| Crystal | Symmetry | System | Method | Remark | Result |
|---|---|---|---|---|---|
| InP | - | Se_P–Hᵢ pair, charge 0, atom: In with 1 H at 1.90 Å, 3 P at 2.54 Å and 1 Se at 3.13 Å, 1.9 Å from the defect | r²SCAN | - | ground-state Bader charge of In 0.87 e; shift in the QTAIM atomic charge of In from its value in the defect-free crystal 0.05 e |
| CuAu-type In₀.₅Ga₀.₅As | - | Sn_In–V_As pair, (001) layers occupied alternately by In and Ga (in practice a mostly random solid solution), charge q = 0 | r²SCAN | - | Bader charge of one In atom 2.4 Å from the defect center 0.55 e; Bader charge of one Ga atom 3.0 Å from the defect center 0.44 e; Bader charge of one As atom 3.2 Å from the defect center -0.68 e; Bader charge of one As atom 3.4 Å from the defect center -0.70 e; Bader charge of one As atom 3.5 Å from the defect center -0.71 e; Bader charge of one Ga atom 3.6 Å from the defect center 0.60 e |
| RhSi | Pnma | additional atom of indium, in a Si site, the original Si pushed off it | r²SCAN | - | In Bader charge 0.72 e; μ(In) 0 μ_B; trace of the relaxation volume tensor 23.5 Å³; minimum In-Rh distance 2.58 Å; minimum In-Si distance 2.74 Å |
| bare bixbyite In2O3(111) | - | surface In atom (bonded to 5 O, and to Br of the adsorbate; 0.9 Å below the adsorbate-free surface's top heavy atom; one of 2 alike) beside reacted HBr (split into Br (on In) and H (on O)), coverage 0.56 per nm² | r2SCAN on r2SCAN+rVV10 geometries | other products may be lower | ground-state Bader charge of In 1.89 e; atoms-in-molecules (AIM) charge on In with the core vacancy present and its charge counted 2.30 e; initial-state In 3d5/2 CLS range over like atoms (max − min) 0.08 eV |